First-principles data

With r²SCAN+rVV10, we obtain for Al dopant on the Hf site at the 180° (110) domain wall in orthorhombic Pca2_1 Hf0.5Zr0.5O2 (with the tetragonal pattern reversed and the polar layers in register, cations ordered in planes that alternate along c, charge -1, defect at (0, 0, 0) of the non-polar parent's cell, one defect per 74 Å² of wall) a shortest bond of Al (at its best place at the wall) of 1.85 Å, a Bader charge of Al (at its best place at the wall) of 2.59 e, a shortest bond of Al (in its preferred domain) of 1.89 Å and a Bader charge of Al (in its preferred domain) of 2.60 e.